Calculated properties

Si(100)-(2×1), with one Cl on each dimer atom, then modified (Cl replaced by F: 5.1 per nm²), recoil ejection of F from the surface, kick along the outward normal to the F atom, which has 1 F-Si bond to the surface and lies 0.42 Å below the highest atom, 1.18 nm² cell at 0 K
functional: r2SCAN molecular dynamics
remark: this method missed its lab check on differences between elements' cohesive energies
threshold recoil energy: 6.75 eV
ratio of the threshold recoil energy to the frozen-atom removal energy: 1.18